Simulation summary

Calculations on the nearest metal to an H on metal at interstitial H (charge -1) in amorphous 2:1:3 indium-gallium-zinc oxide with HSE06 on r2SCAN geometries (remark: such values missed their lab check; a learned potential made the glass; some sites aren't minima in HSE06; some sites include a lasting rearrangement of the glass; most sites probably have a lower form) yield a mean absolute ⁶⁷Zn quadrupolar coupling constant C_Q over 17 sites where that atom is Zn of 19.8 MHz, a smallest absolute ⁶⁷Zn quadrupole coupling constant C_Q among 17 sites occupied by Zn of 8.7 MHz, a 17-site maximum of the magnitude of C_Q = eQV_zz/h for Zn-67 where the atom in question is Zn of 39.2 MHz and a 1σ scatter of absolute ⁶⁷Zn C_Q values over 17 sites occupied by Zn of 7.2 MHz.
With r2SCAN meta-GGA, we obtain for the metal atom (of those within 4 Å) whose 1s level changes most at interstitial H (charge +1) in amorphous InGaZnO4 (remark: such values missed their lab check; a learned potential made the glass; some sites aren't minima in HSE06; some sites include a lasting rearrangement of the glass) a mean absolute ⁶⁷Zn quadrupolar coupling constant C_Q over 27 sites where that atom is Zn of 24.0 MHz, a smallest absolute ⁶⁷Zn quadrupole coupling constant C_Q among 27 sites occupied by Zn of 8.6 MHz, a 27-site maximum of the magnitude of C_Q = eQV_zz/h for Zn-67 where the atom in question is Zn of 51.7 MHz, a 1σ scatter of absolute ⁶⁷Zn C_Q values over 27 sites occupied by Zn of 9.6 MHz and a magnitude of the ⁶⁷Zn quadrupole coupling constant C_Q (e²qQ/h), mean of 9 sites bonded to 5 O of 15.8 MHz.